With LAK on r2SCAN geometries, we obtain for an O atom (bonded to 3 In and 2 Zn; 2.92 Å from the defect) at an O vacancy holding one H (charge +1; as H on metal; the missing O was bonded to 2 In and 2 Zn; nearest metals Zn at 2.0 Å, Zn at 2.0 Å, In at 2.1 Å, Zn at 3.2 Å and Ga at 3.3 Å) in amorphous InGaZnO4 (cooled at 270 K/ps) (remark: such values missed their lab check; a learned potential made the glass; includes a lasting rearrangement of the glass) a NQCC C_Q for ¹⁷O of -1.18 MHz.

With harmonic transition-state theory on rev-vdW-DF2, we obtain for the reaction CCH2OH* + O* → CCHOH* + OH* on Ru(0001) (remark: this method missed its lab check on barriers) a base-10 logarithm of the per-site forward rate constant in s⁻¹ at 200 °C and unit coverages of 0.2, a base-10 logarithm of the per-site forward rate constant in s⁻¹ at 300 °C and unit coverages of 2.5, a base-10 logarithm of the per-site forward rate constant in s⁻¹ at 400 °C and unit coverages of 4.1 and a log10 of the reverse rate constant in s⁻¹ at 300 °C, per site at unit coverages of 4.1.

With transition-state theory on r2SCAN+rVV10, we obtain for 1-hexene adsorbed on amorphous SiO2 with a methylated surface, used as a model of SiOCH, having 2.8 Si-CH3 and 1.4 OH per square nanometer (1.45 nm² cell, gas at 10 Pa) (remark: not checked against measurements; one patch of a glass that a learned potential made; the slab may have a lower form) a log10(equilibrium coverage) of the molecularly adsorbed species at 250 °C, as a fraction of sites and with reactions neglected of -7.3.

Calculations on acetic acid adsorbed on Ir(111), with a quarter layer of O in fcc hollows (2×2) (coverage 0.98 per nm², intact) with r2SCAN+rVV10 (remark: at best metastable, as a reacted form is lower in r2SCAN+rVV10) yield an E_def(surface) of 0.09 eV, an adsorbate deformation energy of 0.22 eV, an adsorbate-slab interaction energy, excluding deformation energies of -1.53 eV and a nonlocal vdW term of the adsorption energy of -0.34 eV.

With r2SCAN, we obtain for an ordered alloy formed by replacing 1 out of every 16 Si atoms with Te in Si (space group Fd-3m) (neutral Si15Te cell of symmetry F-43m, in shear on (111) along [11-2], other stresses relaxed) a strain perpendicular to the slip plane at a shear strain of 38.5% of -0.4 %, a strain perpendicular to the slip plane at a shear strain of 42% of -1.0 % and a strain perpendicular to the slip plane at a shear strain of 45.5% of -1.7 %.

With rev-vdW-DF2, we obtain for the Mo(CH2CHCH2)/Mo(321) adsorption system (remark: this method missed its lab check) a formation energy relative to Mo(s), CH4(g) and H2(g) of 1.57 eV.

With r2SCAN+rVV10, we obtain for a free-standing (011) film of 2 cation layers cut from polar orthorhombic (Pmn21) HfO2 (indexed on a 3.4 × 5.1 × 3.8 Å cell, bare, faces named by its polarization as cut) (remark: not checked against measurements; the film left that phase as it relaxed, and what it became depends on the search) a cation interlayer distance d_1,2, counted from the positive polar face of 3.161 Å.

With rev-vdW-DF2, we obtain for W(C2H5)F* → W(C2H5)* + F* on W(110) a transition-state W–F bond length for the bond being broken of 3.07 Å, an imaginary frequency of the transition state (magnitude, rigid slab) of 169 1/cm, a q_ads(TS), net Bader charge of -0.86 e and a ZPE correction to the forward barrier of -0.02 eV.

With r2SCAN with spin–orbit coupling + Boltzmann transport with a constant relaxation time, we obtain for tetragonal BaNi2P4 (r2SCAN structure) (remark: the same calculation in r2SCAN missed its lab check on Hall coefficients for a constant mean free path) a 295 K ordinary Hall coeff. (low field, B along a, − for electrons, + for holes) of 3.63 ×10⁻¹⁰ m³/C, a low-field ordinary Hall coefficient R_H at 295 K for B ∥ c of 3.11 ×10⁻¹⁰ m³/C and an ordinary Hall coefficient R_0 in the weak-field limit at 295 K, averaged over directions (negative for electron-like carriers) of 3.46 ×10⁻¹⁰ m³/C.

Calculations on the reaction Si-Si + H2 → Si-H + H-Si of one molecule with one Si-Si bond in amorphous SiC:H with a hydrogen content of 42 at.% (simulation cell Si40C44H60) (lowest found in a search over such bonds) with PBE0-D3(BJ) on r2SCAN+rVV10 geometries (remark: the same calculation in r2SCAN+rVV10 missed its lab check on reaction energies; the glass is a bond-switching model) yield a net reaction energy E_rxn (reference: molecule in vacuum and empty glass matrix, negative values favorable) of -0.82 eV.

With r2SCAN+rVV10, we obtain for the band of the O-H stretch of OH bonded to two Al (the higher in wavenumber of 2 such; 3 modes per cell) at the reacting site after the step O-H* + O-HfCl3* → (O)2HfCl2* + HCl (earlier: HfCl4 binds at O-H and loses Cl as HCl) on hydroxylated α-Al2O3(0001), with 15.3 bridging OH per nm² (1.4 nm² cell) (remark: such values missed their lab check in r2SCAN+rVV10; the product may have lower forms) an intensity-weighted centroid of the harmonic frequencies of 3843 1/cm, an anharmonicity-corrected wavenumber (Morse model) of 3656 1/cm and a ν̃_harm with H replaced by ²H of 2798 1/cm.

Calculations on aluminum incorporated on the lanthanum sublattice in hexagonal La2O3 (space group P-3m1) (charge +1, spin 1/2, about Cs symmetry, nucleus: O with 5 La at 2.67 to 2.80 Å and 4 O at 2.96 to 3.01 Å, with the most spin) with HSE06 yield a ¹⁷O principal hyperfine coupling constant (smallest in magnitude) of 83.7 MHz, a ¹⁷O HFC principal value A_ii (second largest in magnitude) of 84.3 MHz, a ¹⁷O A-tensor eigenvalue of largest magnitude of -293 MHz and a core-polarisation term of the isotropic ¹⁷O HFCC of 108 MHz.